{"compound": "Hf₂TiC₂", "space_group": "#12", "system": "(001) surface plane, d_slab = 17.6 Å", "method": "r2SCAN+rVV10", "mean density of states in a window of roughly ±0.2 eV centred on EF [states/eV per atom]": 0.410}
{"compound": "Mn2Zn5", "system": "(001) film, about 10 Å thick ({11-23} on the underlying hexagonal axes), with Ni for the outermost Mn", "method": "LDA", "mean density of states in a window of roughly ±0.2 eV centred on EF [states/eV per atom]": 0.559, "spin polarization near the Fermi level [%]": -29.87, "largest atomic spin magnetic moment [Bohr magnetons]": 2.896}